First-principles data

TaNbTe8 [P422, no. 89], (100)-oriented surface, 19.4 Å thin film by hybrid DFT (HSE06) -> work function 5.0 eV